With r2SCAN on HSE06 geometries, we obtain for the P_N–F_i complex in wurtzite gallium nitride (charge 0, spin 1/2, about Cs symmetry, nucleus: Ga with 4 N at 1.96 to 2.01 Å and 1 F at 2.08 Å, 3.75 Å from the atom with the most spin, mean of 2 alike) (remark: this charge is never the stable one) a nuclear quadrupole coupling constant (NQCC) of gallium-69 of -5.04 MHz and a ∫(ρ↑ − ρ↓) dV over the atom's Voronoi cell of -0.001 electrons. Calculations on O_i in β-gallium oxide (C2/m) (charge -1, spin 1/2, about Ci symmetry, nucleus: Ga with 5 O at 1.86 to 2.00 Å, 2.0 Å from the atom with the most spin, mean of 2 alike) with DD-PBE0 on HSE06 geometries (remark: this charge is never the stable one) yield a nuclear quadrupole coupling constant (NQCC) of gallium-69 of -18.5 MHz and a ∫(ρ↑ − ρ↓) dV over the atom's Voronoi cell of -0.009 electrons. Calculations on the Li_Zn–Vac_O complex in IGZO (P2/m) (Ga and Zn ordered in rows, charge 0, spin 1/2, on the O site with 3 In and 1 Zn at a mean 2.12 Å, about Cs symmetry, nucleus: Ga with 5 O at 1.86 to 2.14 Å, 3.61 Å from the atom with the most spin, mean of 2 alike) with PBEsol on HSE06 geometries (remark: this charge is never the stable one) yield a nuclear quadrupole coupling constant (NQCC) of gallium-69 of 13.0 MHz and a ∫(ρ↑ − ρ↓) dV over the atom's Voronoi cell of 0.007 electrons. With r2SCAN on HSE06 geometries, we obtain for the Ga_Si–H_i complex in α-quartz silica (charge +1, spin 1/2, about C1 symmetry, nucleus: Ga with 4 O at 1.74 to 1.92 Å, part of the defect, 1.91 Å from the atom with the most spin) (remark: HSE06, which gave the structure, may spread the hole too far) a nuclear quadrupole coupling constant (NQCC) of gallium-69 of -51.0 MHz and a ∫(ρ↑ − ρ↓) dV over the atom's Voronoi cell of -0.008 electrons.